| Formula | Space group | Theory | Result |
|---|---|---|---|
| FeGeF₆ | P1̄ | r2SCAN+U | F rms displacement from equilibrium along a, ⟨u_a²⟩^(1/2), at 298 K 0.122 Å; r.m.s. amplitude of vibration of fluorine parallel to the b axis at 298 K 0.121 Å; square root of the c-axis mean-square displacement (MSD) of F at 298 K 0.122 Å |
| Nd₂HgO₄ | C2/m | DFT-r2SCAN | O rms displacement from equilibrium along a, ⟨u_a²⟩^(1/2), at 298 K 0.081 Å; r.m.s. amplitude of vibration of oxygen parallel to the b axis at 298 K 0.093 Å; square root of the c-axis mean-square displacement (MSD) of O at 298 K 0.082 Å |
| Sc₂GeS₄ | Pnma | DFT-r2SCAN | Sc rms displacement from equilibrium along a, ⟨u_a²⟩^(1/2), at 298 K 0.122 Å; r.m.s. amplitude of vibration of scandium parallel to the b axis at 298 K 0.091 Å; square root of the c-axis mean-square displacement (MSD) of Sc at 298 K 0.100 Å; Ge rms displacement from equilibrium along a, ⟨u_a²⟩^(1/2), at 298 K 0.135 Å; r.m.s. amplitude of vibration of germanium parallel to the b axis at 298 K 0.203 Å; square root of the c-axis mean-square displacement (MSD) of Ge at 298 K 0.156 Å |
| Rb₂GeSi₃O₉ | P6₃/m | DFT-r2SCAN | square root of the c-axis mean-square displacement (MSD) of O at 298 K 0.094 Å; √⟨u_⊥c²⟩ of O at 298 K 0.087 Å |